At the r²SCANh level, NaThTaO5 (P4/nmm) shows an E_form of -3.3 eV atom⁻¹.
According to PBEsol, W3Mo3Co4Be2C2 (F-43m) has a crystallographic density Dx of 11.69 g/cm^3, an E_compound − E_competing phases of 23 meV/atom and a Fermi-level density of states of 0.61 per eV per atom.
At the G0W0's levels and their symmetry (from r²SCAN, with HSE06's spin-orbit coupling) level, TlBiSe2 (R-3m) (start: r²SCAN) shows an energy margin of the class assignment at the G0W0 level of 0.02 eV and an E_inv (G0W0, negative for inverted bands) of 0.02 eV.
At the r2SCAN level, LiPaUO6 (C2/m) shows an E_form of -3.3 eV atom⁻¹.
At the r2SCAN level, Li2Mn2CoRhSb2 (P-4m2) shows a cell volume per atom of 15 A^3/atom.
At the r²SCAN+rVV10 level, RuSiO5 (P1) shows a cell volume per atom of 12 A^3/atom.
At the r2SCAN level, ScHf5Nb2Mn11 (Pm) shows a crystallographic density Dx of 9.23 g/cm^3, an E_compound − E_competing phases of 43 meV/atom, an E_coh per atom of 4.55 eV atom⁻¹ and a Fermi-level density of states of 0.71 per eV per atom.
According to diffusion Monte Carlo on cohesion (with LDA's fixed nodes), calcium fluoride (I4_1/amd) has a DMC cohesive energy of 5.37 eV atom⁻¹. In the lab, CaF2 (Fm-3m) shows a cohesive energy of 1548 kJ/mol (298 K, enthalpy of atomization at 25 C).
According to r²SCAN+rVV10, GeSb4Se4 (R-3m) has an E_form of -0.2 eV atom⁻¹.
According to G0W0@HSE06, Na3(ClO4)(O2) (P-42m) has a minimum direct G0W0 band gap (HSE06 starting point) of 5.34 eV and a difference between the lowest direct and fundamental band gaps (E_dir − Eg) from G₀W₀ on top of HSE06 of 0.11 eV.
At the PBEsol+DMFT at 600 K with a fixed double counting, paramagnetic level, Ti4Mn6AlGe (P-3m1) (double counting: fixed, bands: pbesol, kelvin: 600) shows a paramagnetic DMFT band gap of 0.0 eV, a mass enhancement m*/m from DFT+DMFT of 1.46, a Sommerfeld constant per formula unit calculated within DMFT of 33.8 mJ/(mol K²), a maximum persistent local magnetic moment along one axis in the paramagnetic state (DMFT) of 0.46 μB and a largest unscreened (instantaneous) local moment along one axis within DMFT of 2.03 μB.
According to r²SCAN+U, Li2FeMoO4 (I-4m2) has a cell volume per atom of 9 A^3/atom.
According to r2SCAN, the (110) surface of ScBP2 (I-42d) has a work function Φ of 4.0 eV.
According to r2SCAN, Sc3ZrO6 (P2_1/m) has a cell volume per atom of 11 A^3/atom.
According to r²SCAN+rVV10, Zr2As2Te (P4/nmm) has an E_form of -1.1 eV atom⁻¹.
At the r²SCAN+rVV10 level, ZrRuS4 (Pnma) (spin-restricted) shows a crystallographic density Dx of 4.75 g/cm^3 and an E_coh per atom of 5.22 eV atom⁻¹.
At the r2SCAN level, Co3B2 (Cmc2_1) shows an E_form of -0.1 eV atom⁻¹.
According to HSE06, KMnSb (P4/nmm) has a calculated direct gap Eg^dir of 1.77 eV.
At the r2SCAN level, Li2B3O4N (I-4m2) shows a crystallographic density Dx of 3.03 g/cm^3, an E_compound − E_competing phases of 150 meV/atom and an E_coh per atom of 5.96 eV atom⁻¹.
At the r²SCAN+rVV10 level, CuPtMo2S6 (P312) shows an E_form of -0.6 eV atom⁻¹.
At the r2SCAN level, SrCoMoN3 (P-1) shows a calculated band gap of 0.1 eV.
At the r2SCAN level, YScMnNiIr (Pbcm) shows a cell volume per atom of 18 A^3/atom.
According to HSE06 with spin-orbit coupling, Ba4CuAlSb4 (I222) has a calculated band gap of 0.6 eV.
At the r2SCAN level, FeAl2Ge (Cmcm) shows a cell volume per atom of 14 A^3/atom.